[LDA] In6Te2SeS12 [I4/m] (remark: doubtful: it includes the strain energy of another functional's geometry): formation energy referenced to the I4/m phases of In2TeS4 and In2SeS4 = 1.699 meV atom⁻¹